First-principles data

Formula, Space group, System, Theory, Remark, Result
CuSe, P4/nmm, -, PBE+D3(BJ), -, electronic DOS in a window of about ±0.2 eV centered on the Fermi energy 0.680 states/eV per atom; Fermi velocity averaged over the Fermi surface 4.740 10⁵ m/s
NiCu5, C2/m, "(100) surface, 12.2 Å film", PBE, -, electronic DOS in a window of about ±0.2 eV centered on the Fermi energy 0.456 states/eV per atom
CsCl-type CoAl, -, "(110) surface, 12.0 Å thick film", PBE, -, electronic DOS in a window of about ±0.2 eV centered on the Fermi energy 0.501 states/eV per atom
Hf3C2N, I4/mmm, "(110) surface, 4.6 Å thick film", PBEsol, -, electronic DOS in a window of about ±0.2 eV centered on the Fermi energy 0.260 states/eV per atom
ordered Ba0.5Ca0.5, Pm-3m, "(110) surface, 13.1 Å thick film", WC, -, electronic DOS in a window of about ±0.2 eV centered on the Fermi energy 1.307 states/eV per atom
TiSbSe2Te2, Pm, "two-dimensional (2D) nanosheet, 1L", PBE+D3(BJ), -, electronic DOS in a window of about ±0.2 eV centered on the Fermi energy 0.350 states/eV per atom
Ta3CN2, Amm2, "(010) surface, 18.5 Å thick film", PBE, -, electronic DOS in a window of about ±0.2 eV centered on the Fermi energy 0.344 states/eV per atom
Li2AgSn, Fm-3m, "(110) surface, 4.5 Å thick film", PBE, doubtful, electronic DOS in a window of about ±0.2 eV centered on the Fermi energy 0.415 states/eV per atom
CoNi2Si6, P-3m1, "(10-10) surface, 13.1 Å thick film", PBEsol, -, electronic DOS in a window of about ±0.2 eV centered on the Fermi energy 0.278 states/eV per atom
Nb2CN, Imm2, "(100) surface, 9.0 Å thick film", r2SCAN, -, electronic DOS in a window of about ±0.2 eV centered on the Fermi energy 0.578 states/eV per atom
Ge7C, Cm, "(010) surface, 5.7 Å film", PBEsol, -, electronic DOS in a window of about ±0.2 eV centered on the Fermi energy 0.291 states/eV per atom
CoCu2, -, "thin (0001)-oriented layer, approximately 13 Å thick, {111} in cubic notation", rVV10, -, electronic DOS in a window of about ±0.2 eV centered on the Fermi energy 0.842 states/eV per atom; electron spin polarization in an energy window around E_F -57.67 %; highest spin magnetic moment among all atomic sites 1.595 μB
Nb2W3Mo2, C2/m, "(001) surface, 14.0 Å film", LDA, -, electronic DOS in a window of about ±0.2 eV centered on the Fermi energy 0.714 states/eV per atom
HfSn, -, "thin (11-20)-oriented layer, around 8 angstroms thick, outermost hafnium swapped out for lithium", PBE, -, electronic DOS in a window of about ±0.2 eV centered on the Fermi energy 0.656 states/eV per atom
VSi2, -, "thin (0001)-oriented layer, thickness ≈ 10 Å", r2SCAN, -, electronic DOS in a window of about ±0.2 eV centered on the Fermi energy 0.398 states/eV per atom; electron spin polarization in an energy window around E_F -8.92 %; highest spin magnetic moment among all atomic sites 1.404 μB
hcp Pd, P63/mmc, -, PW91, -, electronic DOS in a window of about ±0.2 eV centered on the Fermi energy 2.291 states/eV per atom; Fermi velocity averaged over the Fermi surface 2.314 10⁵ m/s
SnCuO2, P4mm, "sheet, 4 layers", r2SCAN, doubtful, electronic DOS in a window of about ±0.2 eV centered on the Fermi energy 0.261 states/eV per atom
orthorhombic NiGe, Pnma, "(100) surface, 8.0 Å thick film", PBEsol, -, electronic DOS in a window of about ±0.2 eV centered on the Fermi energy 0.569 states/eV per atom
TaVO4, Cmmm, "(100) surface, 9.8 Å thick film", vdW-DF, -, electronic DOS in a window of about ±0.2 eV centered on the Fermi energy 0.396 states/eV per atom; electron spin polarization in an energy window around E_F 61.25 %; highest spin magnetic moment among all atomic sites 2.145 μB
Ag2CuAl2, -, "(001) film, about 9 Å thick ({110} on the underlying tetragonal axes), with Ni for the outermost Ag", PBE, -, electronic DOS in a window of about ±0.2 eV centered on the Fermi energy 0.361 states/eV per atom
VIr3, I4/mmm, "(100) surface, 3.8 Å thick film", PBEsol, doubtful, electronic DOS in a window of about ±0.2 eV centered on the Fermi energy 1.132 states/eV per atom
CoTe2, Pnnm, "(010) surface, 9.3 Å film", PBE, -, electronic DOS in a window of about ±0.2 eV centered on the Fermi energy 0.656 states/eV per atom
HfSnS2Se2, P2/m, "two-dimensional (2D) nanosheet, 2 monolayers", rev-vdW-DF2, -, electronic DOS in a window of about ±0.2 eV centered on the Fermi energy 0.221 states/eV per atom
Ti3CoPd2Ge3, Amm2, "(010) surface, 22.9 Å thick film", r2SCAN, -, electronic DOS in a window of about ±0.2 eV centered on the Fermi energy 0.677 states/eV per atom
Li2ZnGe, F-43m, "(110) surface, 8.6 Å thick film", PBEsol, -, electronic DOS in a window of about ±0.2 eV centered on the Fermi energy 0.102 states/eV per atom
rutile WO2, P42/mnm, -, PBE, -, electronic DOS in a window of about ±0.2 eV centered on the Fermi energy 0.286 states/eV per atom
BaCr2As2, I4/mmm, "(101) surface, 3.8 Å thick film", PBE, not the ground state, electronic DOS in a window of about ±0.2 eV centered on the Fermi energy 0.290 states/eV per atom; electron spin polarization in an energy window around E_F 72.57 %; highest spin magnetic moment among all atomic sites 3.807 μB
TaSiC2, P3m1, "(11-20) surface, 9.7 Å thick film", PBE, -, electronic DOS in a window of about ±0.2 eV centered on the Fermi energy 0.307 states/eV per atom
AlB2-type YB2, P6/mmm, "(11-20) surface, 11.5 Å thick film", PBEsol, -, electronic DOS in a window of about ±0.2 eV centered on the Fermi energy 0.372 states/eV per atom
ordered TaAs0.5P0.5, -, "thin (11-20)-oriented layer, around 10 angstroms thick, outermost arsenic swapped out for silicon", vdW-DF-cx, -, electronic DOS in a window of about ±0.2 eV centered on the Fermi energy 0.506 states/eV per atom
VS2, P63/mmc, -, PBEsol, -, electronic DOS in a window of about ±0.2 eV centered on the Fermi energy 0.733 states/eV per atom; electron spin polarization in an energy window around E_F -20.77 %; highest spin magnetic moment among all atomic sites 0.414 μB
MoN, P63/mmc, "(11-20) surface, 4.3 Å thick film", PBEsol, -, electronic DOS in a window of about ±0.2 eV centered on the Fermi energy 0.464 states/eV per atom